Calculated properties

1. KNaCdSn intermetallic (F-43m): PET-OMat-S (machine-learned potential) softest optical mode frequency at q = 0 (negative if unstable) 70.33 1/cm
2. TiRuAl2 intermetallic (F-43m): PBEsol softest optical mode frequency at q = 0 (negative if unstable) 188.1 1/cm
3. Mg1 S1 Te3 Zn3 (R3m): r²SCAN+D3(BJ)-ATM softest optical mode frequency at q = 0 (negative if unstable) 58.40 1/cm, ε∞ (isotropic average) 6.626, direction-averaged n(0) 2.574
4. CaO2 (Pna21), -3% biaxial strain in the (001) plane, other dimensions held: r²SCAN softest optical mode frequency at q = 0 (negative if unstable) 137.8 1/cm, ε∞ (isotropic average) 3.287, direction-averaged n(0) 1.813; vs observed: unstrained CaO2 (tetragonal, I4/mmm): refractive index = 1.895 (at 589 nm)
5. Mg2HfZr3In6 (I4mm), at 3 GPa: PBEsol softest optical mode frequency at q = 0 (negative if unstable) 51.78 1/cm
6. KS (potassium sulfide) (P63/mmc): PBEsol softest optical mode frequency at q = 0 (negative if unstable) 57.08 1/cm
7. C2 Ga1 Ge1 V4 (P-6m2): PET-OMat-S (machine-learned potential) softest optical mode frequency at q = 0 (negative if unstable) 105.9 1/cm
8. Ba2SbZnN (P4/mmm): HISS+SOC softest optical mode frequency at q = 0 (negative if unstable) -175.2 1/cm
9. LaLuZrGa2 (I-4m2), at 4 GPa: r²SCAN softest optical mode frequency at q = 0 (negative if unstable) 83.10 1/cm
10. BeHgZnSe3 (beryllium mercury zinc selenide) (Imm2): PET-OMAD-S (machine-learned potential) softest optical mode frequency at q = 0 (negative if unstable) 31.27 1/cm, isotropic average of the lattice thermal conductivity tensor at room temperature 2.229 W/m·K, average κL at room temperature (isotopically pure) 2.279 W/m·K
11. C1 Hf1 Nb1 Si1 (Pmn21): PBEsol softest optical mode frequency at q = 0 (negative if unstable) 96.07 1/cm, e-ph coupling constant 0.775, electronic mean free path ℓ at room temperature 2.222 nm
12. Br2 Ca1 Cl2 Rb2 (I4/mmm): PBEsol softest optical mode frequency at q = 0 (negative if unstable) 34.47 1/cm, ε∞ (isotropic average) 2.724, direction-averaged n(0) 1.650, birefringence (ne − no) 0.018